Computed values

Q: What does SCAN give for BiNbO$_{4}$ [I4$_{1}$/a] (remark: doubtful: it includes the strain energy of another functional's geometry)?
A: The enthalpy of formation is -2.2 eV per atom.